Computed values

* hydrogen-terminated Si(001)-2×1 surface, in-plane strain +1.5% (positive = tensile), reaction SiCl2(g) + H* → SiHCl2* (insertion in a surface bond) at a surface Si atom, 2.44 nm² supercell: rev-vdW-DF2//r²SCAN+rVV10 (remark: not checked against measurements) adsorption energy before reaction (negative if bound) -0.60 eV, reaction energy (from the separated reactants to the product) -1.75 eV
* an isolated pair of neutral Mn and Zn atoms, lowest electronic state found, positive if the Zn end is positive: scalar-relativistic r²SCAN dipole moment (0.6 Å apart) -0.27 D, dipole moment (0.7 Å apart) -0.39 D, dipole moment (0.8 Å apart) -0.70 D, dipole moment (0.9 Å apart) -0.72 D, dipole moment (1 Å apart) -4.51 D, dipole moment (1.1 Å apart) -4.01 D